{"compound": "CuGaGe2P4", "space_group": "I-4", "system": "temperature: 300", "method": "Boltzmann equation in PET-MAD, on a structure that the potential relaxed and DFT didn't", "proportion of lattice thermal conductivity due to interband phonon tunnelling at room temperature (Boltzmann transport, machine-learned interatomic potential) [%]": 0.0, "MLIP-BTE ratio of four-phonon to total scattering for heat-conducting modes at room temperature [%]": 13, "κ-weighted median phonon MFP (MLIP, BTE, 300 K) [nm]": 325.6}
{"compound": "Ti2Os3Sb2", "space_group": "R3m", "system": "temperature: 300", "method": "Boltzmann equation in PET-MAD, on a structure that the potential relaxed and DFT didn't", "proportion of lattice thermal conductivity due to interband phonon tunnelling at room temperature (Boltzmann transport, machine-learned interatomic potential) [%]": 1, "MLIP-BTE ratio of four-phonon to total scattering for heat-conducting modes at room temperature [%]": 3, "κ-weighted median phonon MFP (MLIP, BTE, 300 K) [nm]": 48.1}
{"compound": "CdP2O6", "space_group": "No. 15", "system": "temperature: 300", "method": "Boltzmann equation in PET-MAD, on a structure that the potential relaxed and DFT didn't", "proportion of lattice thermal conductivity due to interband phonon tunnelling at room temperature (Boltzmann transport, machine-learned interatomic potential) [%]": 25, "MLIP-BTE ratio of four-phonon to total scattering for heat-conducting modes at room temperature [%]": 23, "κ-weighted median phonon MFP (MLIP, BTE, 300 K) [nm]": 1.9}
{"compound": "BiAsS3", "space_group": "P212121", "system": "temperature: 300", "method": "Boltzmann equation in PET-MAD, on a structure that the potential relaxed and DFT didn't", "proportion of lattice thermal conductivity due to interband phonon tunnelling at room temperature (Boltzmann transport, machine-learned interatomic potential) [%]": 25, "MLIP-BTE ratio of four-phonon to total scattering for heat-conducting modes at room temperature [%]": 8, "κ-weighted median phonon MFP (MLIP, BTE, 300 K) [nm]": 11.3}
{"compound": "GaSbO3", "space_group": "Pnma", "system": "temperature: 300", "method": "Boltzmann equation in PET-MAD, on a structure that the potential relaxed and DFT didn't", "proportion of lattice thermal conductivity due to interband phonon tunnelling at room temperature (Boltzmann transport, machine-learned interatomic potential) [%]": 21, "MLIP-BTE ratio of four-phonon to total scattering for heat-conducting modes at room temperature [%]": 5, "κ-weighted median phonon MFP (MLIP, BTE, 300 K) [nm]": 6.1}
{"compound": "cesium indium gallium telluride CsIn3Ga2Te8", "space_group": "No. 12", "system": "temperature: 300", "method": "Boltzmann equation in PET-MAD, on a structure that the potential relaxed and DFT didn't", "proportion of lattice thermal conductivity due to interband phonon tunnelling at room temperature (Boltzmann transport, machine-learned interatomic potential) [%]": 26, "MLIP-BTE ratio of four-phonon to total scattering for heat-conducting modes at room temperature [%]": 14, "κ-weighted median phonon MFP (MLIP, BTE, 300 K) [nm]": 3.0}
{"compound": "potassium rhenium oxide KReO4", "space_group": "No. 88", "system": "temperature: 300", "method": "Boltzmann equation in PET-MAD, on a structure that the potential relaxed and DFT didn't", "proportion of lattice thermal conductivity due to interband phonon tunnelling at room temperature (Boltzmann transport, machine-learned interatomic potential) [%]": 22, "MLIP-BTE ratio of four-phonon to total scattering for heat-conducting modes at room temperature [%]": 19, "κ-weighted median phonon MFP (MLIP, BTE, 300 K) [nm]": 9.7}
{"compound": "tetragonal PbWO4", "system": "temperature: 300", "method": "Boltzmann equation in PET-MAD, on a structure that the potential relaxed and DFT didn't", "proportion of lattice thermal conductivity due to interband phonon tunnelling at room temperature (Boltzmann transport, machine-learned interatomic potential) [%]": 26, "MLIP-BTE ratio of four-phonon to total scattering for heat-conducting modes at room temperature [%]": 19, "κ-weighted median phonon MFP (MLIP, BTE, 300 K) [nm]": 3.2}
{"compound": "K3Ba2As3", "space_group": "I-42m", "system": "temperature: 300", "method": "Boltzmann equation in PET-MAD, on a structure that the potential relaxed and DFT didn't", "proportion of lattice thermal conductivity due to interband phonon tunnelling at room temperature (Boltzmann transport, machine-learned interatomic potential) [%]": 20, "MLIP-BTE ratio of four-phonon to total scattering for heat-conducting modes at room temperature [%]": 16, "κ-weighted median phonon MFP (MLIP, BTE, 300 K) [nm]": 13.9}
{"compound": "CsBaI3", "space_group": "Pnma", "system": "temperature: 300", "method": "Boltzmann equation in PET-MAD, on a structure that the potential relaxed and DFT didn't", "proportion of lattice thermal conductivity due to interband phonon tunnelling at room temperature (Boltzmann transport, machine-learned interatomic potential) [%]": 29, "MLIP-BTE ratio of four-phonon to total scattering for heat-conducting modes at room temperature [%]": 11, "κ-weighted median phonon MFP (MLIP, BTE, 300 K) [nm]": 7.4}
{"compound": "magnesium tantalum nitride Mg2TaN3", "space_group": "No. 15", "system": "temperature: 300", "method": "Boltzmann equation in PET-MAD, on a structure that the potential relaxed and DFT didn't", "proportion of lattice thermal conductivity due to interband phonon tunnelling at room temperature (Boltzmann transport, machine-learned interatomic potential) [%]": 18, "MLIP-BTE ratio of four-phonon to total scattering for heat-conducting modes at room temperature [%]": 10, "κ-weighted median phonon MFP (MLIP, BTE, 300 K) [nm]": 3.7}
{"compound": "Li2Ce3P2O4", "space_group": "No. 139", "system": "temperature: 300", "method": "Boltzmann equation in PET-OMat, on a structure that the potential relaxed and DFT didn't", "proportion of lattice thermal conductivity due to interband phonon tunnelling at room temperature (Boltzmann transport, machine-learned interatomic potential) [%]": 4, "MLIP-BTE ratio of four-phonon to total scattering for heat-conducting modes at room temperature [%]": 6, "κ-weighted median phonon MFP (MLIP, BTE, 300 K) [nm]": 12.4}
{"compound": "Ce2N2Te", "space_group": "No. 164", "system": "temperature: 300", "method": "Boltzmann equation in PET-OMat, on a structure that the potential relaxed and DFT didn't", "proportion of lattice thermal conductivity due to interband phonon tunnelling at room temperature (Boltzmann transport, machine-learned interatomic potential) [%]": 1, "MLIP-BTE ratio of four-phonon to total scattering for heat-conducting modes at room temperature [%]": 6, "κ-weighted median phonon MFP (MLIP, BTE, 300 K) [nm]": 36.0}
{"compound": "Rb2GeS3", "space_group": "No. 12", "system": "temperature: 300", "method": "Boltzmann equation in PET-MAD, on a structure that the potential relaxed and DFT didn't", "proportion of lattice thermal conductivity due to interband phonon tunnelling at room temperature (Boltzmann transport, machine-learned interatomic potential) [%]": 26, "MLIP-BTE ratio of four-phonon to total scattering for heat-conducting modes at room temperature [%]": 17, "κ-weighted median phonon MFP (MLIP, BTE, 300 K) [nm]": 5.3}
{"compound": "hydrophilite (CaCl2)", "system": "temperature: 300", "method": "Boltzmann equation in PET-MAD, on a structure that the potential relaxed and DFT didn't", "proportion of lattice thermal conductivity due to interband phonon tunnelling at room temperature (Boltzmann transport, machine-learned interatomic potential) [%]": 11, "MLIP-BTE ratio of four-phonon to total scattering for heat-conducting modes at room temperature [%]": 23, "κ-weighted median phonon MFP (MLIP, BTE, 300 K) [nm]": 3.7}